## Ti migration along the Σ9 (221)[1-10] symmetrical tilt grain boundary in fcc Rh
RPBE results
remark: the same calculation in r2SCAN missed its lab check
activation enthalpy of diffusion in the [1-10] direction, including any defect formation enthalpy: 2.05 eV
activation enthalpy of diffusion in the [11-4] direction, including any defect formation enthalpy: 2.37 eV
activation energy in the easiest direction minus the bulk value: -1.41 eV
activation enthalpy of s·δ·D_gb relative to volume diffusion, lowest-energy direction: -1.57 eV

## gaseous SnCl2(SMe2), name: dichloro(dimethyl sulfide)tin
CCSD(T)//ωB97X-D3(BJ) results
remark: not checked against measurements
ionisation energy (vertical): 8.98 eV
IP_ad: 8.55 eV
adiabatic electron affinity (optimised anion fragmented but still loosely held together): 1.10 eV
VDE of the anion (dissociated into weakly bound fragments): 2.01 eV

## a-InGaZnO4 at a low density of 5.24 g/cm³, O atom (neighbours Ga at 1.82 Å (which has 4 O), Ga at 1.91 Å (4 O), Ga at 1.92 Å (4 O); 1.84 Å from the defect) at an O vacancy (charge +2; the missing O was bonded to 1 In and 2 Ga; nearest metals Ga at 1.9 Å, Ga at 2.2 Å, In at 2.7 Å, Ga at 3.2 Å and Zn at 3.5 Å), convolved with a 1 eV broadening function, energies calibrated on the observed peak of ZnO
r²SCAN with half a core hole results
remark: such values missed their lab check; a learned potential made the glass
E_onset (O K-edge, σ = 0.25 Mb): 532.43 eV
O K-edge XAS centroid (528–548 eV): 539.52 eV
location of the 1st of 3 maxima in the O K-edge absorption cross-section: 535.1 eV
E_peak (O K-edge XAS, 2nd of 3 peaks): 538.9 eV
oxygen K-edge NEXAFS peak position (3rd peak out of 3): 542.6 eV

## clean (001)-oriented monoclinic HfO2 surface, intact adsorbed hexafluoroacetylacetone (enol), surface coverage 0.95 nm⁻²
r²SCAN on r²SCAN+rVV10 geometries results
remark: the surface is metastable, as it has a lower form; at best metastable, as a reacted form is lower; a bond of the surface opens
adsorbate-induced vacuum level shift relative to the adsorbate-free surface: -0.21 eV

## tetragonal KNbO3(001) thin film (space group P4mm) with iridium (001) top and bottom electrodes shorted together, 16 cation planes thick, ending in NbO2 below and KO above, fcc Ir strained to fit the film, abrupt single-domain model, polarized toward the top interface
RPBE on r²SCAN+rVV10 geometries results
remark: the same calculation in HSE06 missed its lab check; sensitive to the k-mesh; a band edge is near the Fermi level in r2SCAN+rVV10, so carriers may spill into the film
Schottky barrier for electrons Φ_Bn (P away from the contact): 0.16 eV
electron barrier Φ_e at the interface with positive bound polarization charge: -0.07 eV
p-type SBH (polarization away from the interface): 1.48 eV
Schottky barrier for holes Φ_Bp (P toward the contact): 1.71 eV

## AbC BaC-stacked SnSSe on PtSe2, with SnSSe ordered Se-Sn-S from the bottom, site order bottom to top, uppercase = anion, coherently strained layers
rev-vdW-DF2 with spin-orbit coupling results
remark: not checked against measurements
VBM relative to the vacuum level above (at 0.31 of the way from Γ to K): -5.988 eV
VBM weight on layer 1 from the bottom: 84 %
VBM weight on layer 2 from the bottom: 16 %
vacuum-aligned CBM at M (top-side vacuum reference): -5.604 eV
projected weight of the lowest-energy conduction band state on layer 1 from the bottom: 8 %
projected weight of the lowest-energy conduction band state on layer 2 from the bottom: 92 %

## pre-reaction complex of the gas-phase protolysis TiF4 + CH3CH2OH → Ti(CH3CH2O)F3 + HF, singlet state
PW6B95-D3(BJ)//ωB97X-D3(BJ) results
remark: not checked against measurements
relative enthalpy at 298 K (vs. separated reactants): -58.7 kJ/mol

## gas-phase ligand-exchange reaction Al(C2H5)F2 + Zn(C2H5)2 → Al(C2H5)2F + Zn(C2H5)F
collision-limit rate theory on ωB97M-V//ωB97X-D3(BJ) results
remark: not checked against measurements; no saddle was found, and the real rate may be far lower; one step's saddle wasn't found in DFT
common logarithm of an upper bound on the second-order rate coefficient in cm³ molecule⁻¹ s⁻¹ at 100 °C in the infinite-pressure limit: -20.1
common logarithm of an upper bound on the second-order rate coefficient in cm³ molecule⁻¹ s⁻¹ at 200 °C in the infinite-pressure limit: -17.8
common logarithm of an upper bound on the second-order rate coefficient in cm³ molecule⁻¹ s⁻¹ at 300 °C in the infinite-pressure limit: -16.3
common logarithm of an upper bound on the second-order rate coefficient in cm³ molecule⁻¹ s⁻¹ at 400 °C in the infinite-pressure limit: -15.3

## copper(I) oxide (Cu2O) [Pn-3m, no. 224], V_O-Zn_Cu complex, charge state -1
DFT (r2SCAN) results
average partial charge from Bader analysis of 2 copper atoms 3.3 Å away from the defect center: 0.56 e
net atomic charge from Bader analysis for one O atom 3.5 Å from the center of the defect: -1.10 e
net atomic charge from Bader analysis for one O atom 3.6 Å from the center of the defect: -1.11 e
net atomic charge from Bader analysis for one O atom 3.7 Å from the center of the defect: -1.11 e
net atomic charge from Bader analysis for one Cu atom 3.8 Å from the center of the defect: 0.53 e
average partial charge from Bader analysis of 2 copper atoms 3.9 Å away from the defect center: 0.53 e

## amorphous 5:1:3 indium-gallium-zinc oxide, In atom (bonded to 6 O at 2.10 to 2.47 Å), quenched, defect-free, sample ID 6
DFT (r2SCAN) results
remark: such values missed their lab check, which had only other elements; a learned potential made the glass
indium-115 quadrupolar coupling C_Q: 215 MHz
quadrupolar asymmetry: 0.66

## second transition state in the aqueous cleavage of the Si-N bond of Si(OPO(OH)2)(OH)2-NHSiH3 (a cluster model of nitride in phosphoric acid) by H2PO4⁻, 3 further explicit waters, etchant at 1 mol/L, associative path; at this point: Si-N breaks
ωB97M-V/SMD//B3LYP-D4 results
Wiberg bond index (WBI) for the Si-N bond to the departing group: 0.13
partial charge on the central Si from IAO population analysis: 1.92 e
charge of the departing N atom in the intrinsic atomic orbital basis: -0.99 e

## monoclinic zirconium dioxide [P21/c, no. 14], Ge_Zr-F_O complex, charge 0, spin 1/2, on the O site with 3 Zr at a mean 2.09 Å, about C1 symmetry, nucleus: Zr with 7 O at 2.06 to 2.28 Å, 3.74 Å from the atom with the most spin
r²SCAN on HSE06 geometries results
remark: this charge is never the stable one
⁹¹Zr nuclear quadrupole coupling constant (NQCC): -20.6 MHz
Voronoi atomic spin population ρ: 0.005 electrons

## breaking of the Si-C bond by H2O attack on Si(OH)3-CH3 (a molecular model of low-k organosilicate) in aqueous media, 2 further explicit waters, in pure water, an alternative to the lowest path found, dissociative path
r²SCAN-D4/SMD//B3LYP-D4 results
remark: this method missed its lab check; rough, as a constrained structure stands in for a saddle
ΔG‡(25 °C, largest rise from reactants or any earlier minimum): 191.6 kJ/mol

## a-InZnO (In:Zn = 1:2), O atom (bonded to 2 In and 2 Zn; 3.00 Å from the defect) at interstitial H (charge -1; as H on metal; nearest metals Zn at 1.8 Å, In at 2.0 Å, Zn at 2.8 Å, Zn at 3.0 Å and In at 3.0 Å)
HSE06 on r²SCAN geometries results
remark: such values missed their lab check; a learned potential made the glass; usually not the lowest form at this charge
NQCC C_Q for ¹⁷O: 2.65 MHz

## zinc-blende indium phosphide, In_P, charge -1, spin 1/2, about Cs symmetry, nucleus: In with 4 P at 2.55 to 2.56 Å, 6.51 Å from the atom with the most spin, mean of 2 alike
hybrid DFT (HSE06) results
remark: the isotropic part lacks core polarization
isotropic hyperfine coupling constant a_iso for ¹¹⁵In: 71.1 MHz
axial component of the ¹¹⁵In hyperfine tensor, (A∥ − a_iso)/2: 6.85 MHz

## monoclinic gallium(III) oxide, S_O-Fe_Ga complex, lowest-energy configuration for each charge state
DFT (r2SCAN) results
remark: not checked against measurements
(-/0) charge transition level above the VBM: 2.99 eV
pressure derivative of the (0/-1) level position above the valence-band maximum: 16 meV/GPa
d(E_C − E_T)/dp, 0/-1 level: 29 meV/GPa

## gas-phase ligand-exchange reaction MoO2I2 + TiCl4 → MoO2ClI + TiCl3I
ωB97X-D3(BJ) results
reaction entropy change ΔS at 298 K and a pressure of 1 bar: 17.3 J/(mol K)
zero-point vibrational energy contribution to the heat of reaction: 0.1 kJ/mol

## wurtzite InN [P63mc], Zr on In's site, charge +1, no free-carrier scattering, 1e20 defects/cm³, 300 K, relaxation-time approximation
PBEsol (partly with r²SCAN force constants) + T-matrix and Boltzmann transport results
remark: the same calculation in r2SCAN missed its lab check on dopants that give free carriers; the defect's scattering is probably a little low; the host's gap nearly or wholly closes in this functional
50% accumulation frequency of the lattice thermal conductivity: 1.9 THz
phonon mean-free-path threshold below which 50% of heat conduction occurs: 290 nm

## AlN(10-10) + 8.6 Cl/nm² (adsorbed on the bare surface), 0.93 nm² slab cell
HSE06//r²SCAN+rVV10 results
remark: a rebuilt layer, which a real surface needn't reach
change in vacuum level on surface modification, aligned to the potential in the slab interior: 1.87 eV

## molybdenum-doped α-Ga2O3 (R-3c), 6.25% Ga-site substitution, 2.6×10²¹ cm⁻³, regularly spaced neutral dopants, constrained to the pristine r2SCAN cell, no SO coupling
TASK on r²SCAN geometries results
remark: not checked against measurements
change in VBM energy due to doping, with the host atom cores as reference: -0.083 eV
retained spectral weight at the valence band maximum (VBM): 94 %
Mo-projected weight of the valence-band edge: 0.3 %
VBM spin splitting (minority − majority): 0.020 eV
CBM energy of the doped crystal relative to the pristine CBM, after alignment at the host cores: 0.197 eV
remaining spectral weight at the bottom of the conduction band: 94 %

## polar orthorhombic (Pca21) ZrO2 with Ca on 6.25% of the cation sites and compensating vacancies on 3.12% of the O sites, (111) film at 0% biaxial strain, one quasi-random Zr30Ca2O62 cell
DFT (PBEsol) results
remark: not checked against measurements; the polar phase is strongly distorted
calculated E_gap (counting any defect levels): 3.71 eV

## clean W(110), surface W atom (bonded to H and 10 W, and to Si of the adsorbate; 0.1 Å above the adsorbate-free surface's top heavy atom; one of 3 alike) beside reacted SiH2 (split into Si (on W) and 2 × H (on W)), surface coverage 0.88 nm⁻²
PBEsol ΔSCF on r²SCAN+rVV10 geometries results
remark: its lab check passed, but had no case like this; other products may be lower
W 4f7/2 core-level binding energy (CLBE, Fermi-level reference, aligned to one measured peak): 31.29 eV
ΔBE(W 4f7/2) vs. the substrate peak: -0.10 eV

## amorphous 1:3:6 indium-gallium-zinc oxide, Zn atom (bonded to 4 O; 3.08 Å from the defect) at interstitial H (charge -1; as H on metal; nearest metals Zn at 1.7 Å, Zn at 1.7 Å, Zn at 3.1 Å, Zn at 3.1 Å and Zn at 3.3 Å)
HSE06 on r²SCAN geometries results
remark: such values missed their lab check; a learned potential made the glass; usually not the lowest form at this charge
nuclear quadrupole coupling constant C_Q of ⁶⁷Zn: -29.9 MHz

## layered hexagonal (held flat) AlN with Ca on 4.17% of the cation sites and Ge on 4.17% of the cation sites, stress-free, one quasi-random Al44Ca2Ge2N48 cell
r²SCAN+rVV10 results
effective coordination number of N: 4.6
average bond length of N: 1.954 Å

## pristine (001) facet of C54-type TiSi2, Cl atom (bonded to Ti of the surface; one of 2 alike) of reacted MoCl5 (split into Cl3Mo (on Si and Ti) and 2 × Cl (on Ti)), surface coverage 0.64 nm⁻²
PBEsol ΔSCF on r²SCAN+rVV10 geometries results
remark: its lab check passed, but had no case like this; the thin slab distorts; the surface is metastable, as it has a lower form; may be in another magnetic state; other products may be lower
Cl 2p3/2 core-level binding energy (CLBE, Fermi-level reference, aligned to one measured peak): 197.92 eV

## a-InZnO (In:Zn = 2:1), Zn atom (bonded to 5 O; 2.85 Å from the defect) at interstitial H (charge -1; as H on metal; nearest metals Zn at 1.9 Å, In at 2.0 Å, Zn at 2.1 Å, Zn at 2.8 Å and In at 3.3 Å)
DFT (r2SCAN) results
remark: such values missed their lab check; a learned potential made the glass; usually not the lowest form at this charge
nuclear quadrupole coupling constant C_Q of ⁶⁷Zn: -23.3 MHz
quadrupolar asymmetry: 0.26

## clean Ru(0001), band of the rock of CH3 bonded to N (mixed with the antisymmetric N-C stretch of CH3 bonded to N; the 3rd highest in wavenumber of 3 such; 2 modes per cell) at the reacting site before the step SiMe3* → SiMe2* + Me* (earlier: SiMe3(NMe2) dissociates at its bond to NMe2), 1.0 nm² per periodic cell
r²SCAN+rVV10 results
remark: such values missed their lab check in r2SCAN+rVV10
intensity-weighted mean harmonic frequency: 1053 1/cm
harmonic frequency with H replaced by D: 816 1/cm

## Si2H6* → SiH3SiH2* + H* step on CsCl-type RuSi(110) with Ru/Si termination and a tmm precoverage of 2.1 nm⁻², 0.97 nm² cell, tmm: trimethylenemethane
rev-vdW-DF2 results
remark: this method missed its lab check on clean surfaces' barriers; a bond is so stretched that an adsorbate may be little more than its pieces
reverse activation energy relative to the separately adsorbed products: 0.69 eV

## gas-phase ligand-exchange reaction TaH2I3 + SiH4 → TaH3I2 + SiH3I
CCSD(T)//ωB97X-D3(BJ) results
remark: not checked against measurements
enthalpy of reaction at 298 K: 81.9 kJ/mol

## amorphous 1:4:1 indium-gallium-zinc oxide, O atom (bonded to 1 In, 1 Ga and 1 Zn; 3.39 Å from the defect) at an O vacancy holding one H (charge +1; as H on metal; the missing O was bonded to 3 Ga; nearest metals Ga at 1.8 Å, Ga at 2.0 Å, Ga at 2.5 Å, Ga at 3.4 Å and In at 3.6 Å)
HSE06 on r²SCAN geometries results
remark: such values missed their lab check; a learned potential made the glass
NQCC C_Q for ¹⁷O: 5.53 MHz

## RuAl(110) (clean surface), Cl atom (bonded to Ta, and to Ru of the surface; one of 4 alike) of intact adsorbed TaCl5, surface coverage 1.00 nm⁻²
PBEsol ΔSCF on r²SCAN+rVV10 geometries results
remark: not checked against measurements; at best metastable, as a reacted form is lower
ΔE_B(Cl 2p3/2) + Φ(adsorbate-free surface), relative to the average over 5 Cl bonded to Ta in gaseous TaCl5: -2.31 eV

## AsGaIn≡As• near Al2O3 on As-terminated In0.5Ga0.5As(001), 1.4 Å into the In0.5Ga0.5As from interface 2, the lower As-terminated (001) face of In0.5Ga0.5As against Al2O3, total charge 0, reaction: As-H + H2O → As-OH + H2
DFT (r2SCAN) results
remark: one path at one site in one model; an end point may not be fully relaxed; may include a change elsewhere in the stack; more than one step, with one saddle converged; not checked against measurements
energy of the transition state with respect to a lone neutral passivated site and a free H2O molecule: 0.89 eV